Simulation summary

formula  symmetry  method  remark  energy of formation [eV/atom]
MgPd5Al4  P4/mmm  HSE06 hybrid DFT  doubtful: it includes the strain energy of another functional's geometry  -1.03
ordered Sc0.625Al0.375N  R-3m  SOGGA  doubtful: it includes the strain energy of another functional's geometry  -1.73
Ca2PbI6  P-31m  vdW-DF3-opt1  doubtful: it includes the strain energy of another functional's geometry  -1.66
AgZnInTe3  Cm  r2SCAN meta-GGA  -  -0.42
CsRb2Na15As6  P31m  PET-OMAD-S+D3(BJ) (machine-learned potential)  -  -0.39
Pt5Zn  P4/mmm  vdW-DF-cx  doubtful: it includes the strain energy of another functional's geometry  -0.18
SrAu2Sn2  P4/nmm  DFT (PBEsol)  -  -0.59
Sc2Al3Si2  C2/m  r2SCAN+SOC  doubtful: it includes the strain energy of another functional's geometry  -0.55
Sc2Zn3Ge  Fmmm  vdW-DF-C09  -  -0.57
Ag2FeCuAs2O8  P-4  r2SCAN meta-GGA  -  -1.02
CaAuIn  Pnma  DFT (PBEsol)  -  -0.70
KGdTe2  R-3m  r2SCAN meta-GGA  -  -1.65